Computed values

DFT-PBEsol gives Au2In4AgSn3 [Amm2] (remark: doubtful: the cell and its end members may not have kept one structure) a ΔE_mix vs. Fmm2 AuIn2Sn2 and Fmm2 AuIn2Ag2 of 29.94 meV atom⁻¹.